First-principles data

Mo3Ir in Pm-3n, +1% uniaxial strain along [111]
functional: DFT-r2SCAN
lowest zone-centre optic mode frequency (negative when imaginary): 83.43 cm^-1

inverse Heusler Mn$_{2}$RuSn
functional: DFT-r2SCAN
lowest zone-centre optic mode frequency (negative when imaginary): 147.3 cm^-1